| compound | method | remark | Si-H bond length within the adsorbate [Å] |
|---|---|---|---|
| Si/Ti-terminated Ti5Si3(0001) with adsorbed SiHOCH(CH3)2 | rev-vdW-DF2 | the program warned about an electronic state | 1.60 |